First-principles data

## Sr2Au2Ge3 (P21/m), Si substituting for Ge (9-fold site), 1 in 12
DFT (r2SCAN) results
DOS near EF (about ±0.4 eV): 0.308 states/eV per atom

## CuGaMg₃Y₃Zn (P3), neutral Cᵢ defect, 27-atom supercell
DFT (LDA) results
DOS near EF (about ±0.4 eV): 0.747 states/eV per atom

## C11b PdTi₂, La(Ti) defect, dopant: La, 25%
DFT (r2SCAN) results
DOS near EF (about ±0.4 eV): 1.129 states/eV per atom

## CoInNiSb (Pmma), neutral In(Sb) defect, 32-atom supercell
HSE03 results
DOS near EF (about ±0.4 eV): 0.358 states/eV per atom
spin polarisation of the electronic states near the Fermi level: 1.97 %
net spin magnetization integrated over the cell: 10.99 μB
largest atomic spin magnetic moment: 1.711 μB

## Ti2PdZn (F-43m), In substituting for Zn, 1 in 8
r2SCAN+D3(BJ) results
DOS near EF (about ±0.4 eV): 0.705 states/eV per atom
spin polarisation of the electronic states near the Fermi level: 56.99 %
net spin magnetization integrated over the cell: 19.54 μB
largest atomic spin magnetic moment: 1.261 μB

## AsBi₃Ga₄ (P4̄3m)
hybrid DFT (HSE06) results
DOS near EF (about ±0.4 eV): 0.037 states/eV per atom

## Sc3PtGa2Al3 (P-62m), Mn substituting for Sc, 1 in 9
DFT (r2SCAN) results
DOS near EF (about ±0.4 eV): 0.263 states/eV per atom
spin polarisation of the electronic states near the Fermi level: 8.57 %
net spin magnetization integrated over the cell: 4.518 μB
largest atomic spin magnetic moment: 4.251 μB

## GeNiSr₂ (R3m), Si(Ge) defect, 1 of 7 replaced
HSE03 results
DOS near EF (about ±0.4 eV): 0.674 states/eV per atom

## AlCo₂Si₂ (P3̄m1), Sb(Al) defect, 1 of 6 replaced
DFT (r2SCAN) results
DOS near EF (about ±0.4 eV): 0.257 states/eV per atom

## PdPtSi₂ (Pmc2₁), Ge(Si) defect (next to 2 Pd, 4 Pt and 2 Si), dopant: Ge, 6.25%
BLYP results
DOS near EF (about ±0.4 eV): 0.264 states/eV per atom

## cubic BaFeO3 (Pm-3m), Ga substituting for Fe, 1 in 7
r2SCAN+rVV10 results
DOS near EF (about ±0.4 eV): 0.198 states/eV per atom
spin polarisation of the electronic states near the Fermi level: 3.69 %
net spin magnetization integrated over the cell: 23.02 μB
largest atomic spin magnetic moment: 3.147 μB

## FeCo8S8 (Fm-3m)
DFT (r2SCAN) results
DOS near EF (about ±0.4 eV): 0.460 states/eV per atom

## CaCu2P2 (I4/mmm), As substituting for P, 1 in 18
DFT (PBEsol) results
DOS near EF (about ±0.4 eV): 0.294 states/eV per atom

## Ta₈W (I4/mmm), neutral V(Ta) defect (14-fold site), 27-atom supercell
DFT (r2SCAN) results
DOS near EF (about ±0.4 eV): 1.166 states/eV per atom

## InIr₄TlU₄ (P4/m)
DFT (LDA) results
DOS near EF (about ±0.4 eV): 2.372 states/eV per atom
spin polarisation of the electronic states near the Fermi level: 17.58 %
largest atomic spin magnetic moment: 0.427 μB

## AuCu₇Sn₈ (P3̄m1)
optB88-vdW results
DOS near EF (about ±0.4 eV): 0.341 states/eV per atom